- LaRuIn4, (001) film, about 15 Å thick (on the ordered crystal's own axes): DFT-PBEsol (remark: doubtful: the average over energy may be far from the value at the Fermi level itself, and can even change the other way) density of states N(E) averaged over approximately E<sub>F</sub> ± 0.2 eV 0.530 states/eV per atom